Crystal & Symmetry & Case & Theory & Result \\
\hline
ScCo4Zn & F-43m & +4.5% uniaxial strain along [111], other dimensions held & PET-OMat-S (machine-learned potential) & lowest zone-center optical phonon frequency (negative if imaginary) 104.8 1/cm \\
monoclinic Be$_2$ZnCdS$_4$ & Pc, No. 7 & - & SevenNet-0 (machine-learned potential) & lowest zone-center optical phonon frequency (negative if imaginary) 64.48 1/cm \\
perovskite lanthanum yttrium oxide & - & 9 GPa & r²SCAN & lowest zone-center optical phonon frequency (negative if imaginary) 74.56 1/cm; average high-frequency dielectric constant 4.295; directionally averaged long-wavelength refractive index 2.072 \\
orthorhombic InGa$_3$Al$_2$P$_6$ & C222, No. 21 & - & PBEsol & lowest zone-center optical phonon frequency (negative if imaginary) 81.36 1/cm; average high-frequency dielectric constant 9.901; κ$_l$,avg (300 K) 30.07 W/(m K); isotropic average of the lattice thermal conductivity tensor at 300 K in the absence of isotopic disorder 30.47 W/(m K); directionally averaged long-wavelength refractive index 3.147 \\